Computed values

Crystal & Symmetry & Case & Method & Remark & Work function φ [eV] & lab value \\
\hline
NiMnTe2 & P-3m1 & (10-10) slab, film thickness 3.5 Å & PBEsol & - & 4.58 & - \\
SnTaTe4 & P2/m & 2D form, layer number N = 1 & vdW-DF-cx & - & 5.06 & - \\
ZnBeSi2C2S2 & - & 2D form & vdW-DF-cx & doubtful & 4.27 & - \\
RuIrCo3 & I4mm & (110) surface, 5.5 Å film & PBEsol & - & 5.06 & - \\
BiSb3Se6 & - & Sn(Sb) center (site 1 of 3) in a sheet, 1/6 substitution & PBEsol & - & 5.20 & - \\
Mo4Nb3 & C2/m & (1 1 0) slab, film thickness 13.1 Å & PBE & - & 4.09 & - \\
Cr3S4-type Co3Se4 & - & (0 0 1) slab, film thickness 10.6 Å & rSCAN & doubtful & 5.14 & - \\
Cu2NiPt & Pmm2 & (1 1 0) slab, film thickness 8.5 Å & PBEsol & - & 5.29 & - \\
CoNiSi2 & P21 & (001) surface, 13.3 Å film & PBEsol & - & 4.83 & - \\
MnFe3 & Cmmm & (010) surface, 6.0 Å film & PBE & doubtful & 4.81 & - \\
CuAuTe & Cmcm & (010) surface, 4.4 Å film & LDA & - & 4.07 & - \\
Ti2FeS4 & C2/m & (0 0 1) slab, film thickness 10.1 Å & PBEsol & doubtful & 5.04 & - \\
Pb3Ba & R-3m & (0001) slab, film thickness 5.7 Å & PBEsol & - & 2.73 & - \\
α-MoSi2 & I4/mmm & (0 0 1) slab, film thickness 7.8 Å & rVV10 & - & 4.56 & MoSi2 (I4/mmm): work function = 4.5 eV \\
NbP & I41md & (110) surface, 3.5 Å film & PBE & - & 4.30 & - \\
WMo2ReS8 & - & sheet & LDA & - & 4.39 & - \\
TiGeSi & F222 & (110) surface, 8.5 Å film & LDA & - & 4.12 & - \\
FeB-type HfSi & - & (1 0 0) slab, film thickness 3.4 Å & RPBE & - & 2.54 & - \\
Al2Zn & P-3m1 & (10-10) slab, film thickness 7.3 Å & r2SCAN+D4 & - & 4.18 & - \\
Zr2CN & R-3m & (11-20) slab, film thickness 8.2 Å & PBE & - & 3.08 & - \\
L12 Ag3Mg & Pm-3m & (1 1 1) slab, film thickness 4.7 Å & LDA & doubtful & 4.50 & - \\
PdBi & P63/mmc & (11-20) slab, film thickness 8.6 Å & PBE & - & 4.27 & - \\
PdHfSi & Pnma & (0 0 1) slab, film thickness 7.6 Å & PBE & - & 3.88 & - \\
Al2CuAg2 & - & (001)-cut slab, ~9 Å thick ({110} of the parent tetragonal lattice) & optB88-vdW & - & 4.44 & - \\
antifluorite Be2B & Fm-3m & (1 1 1) slab, film thickness 10.6 Å & PBE & - & 4.52 & - \\
Sr & - & (311)-cut slab, thickness ≈ 8 Å, Pb substituted for the outermost Sr & PBE & - & 2.71 & - \\
NbTaC2 & R-3m & (11-20) slab, film thickness 4.7 Å & WC & - & 3.97 & - \\
WGeSi & I4mm & (1 1 0) slab, film thickness 6.9 Å & PBE & - & 4.21 & - \\
Ga2TiHfAs2 & C2 & (1 0 0) slab, film thickness 8.9 Å & r2SCAN & - & 4.32 & - \\
In & I4/mmm & (110) surface, 19.5 Å film & r2SCAN & - & 4.10 & In (I4/mmm): work function = 4.1 eV (approximate) \\
TiS2 & P-3m1 & sheet, 3 layers & LDA & - & 6.11 & - \\
NbTiN2 & I41/amd & (0 0 1) slab, film thickness 8.6 Å & PBEsol & - & 2.94 & - \\